With DFT-LDA, we obtain for Ga3AlP3N (Pm) (remark: doubtful: it includes the strain energy of another functional's geometry) an excess enthalpy over a mechanical mixture of Pm Ga$_{3}$AlP$_{4}$ and Pm Ga$_{3}$AlN$_{4}$ of 114.5 meV per atom.
With HSE06 hybrid DFT, we obtain for Al1 Ga3 N2 P2 (Pm, No. 6) an excess enthalpy over a mechanical mixture of Pm Ga$_{3}$AlP$_{4}$ and Pm Ga$_{3}$AlN$_{4}$ of 184.9 meV per atom.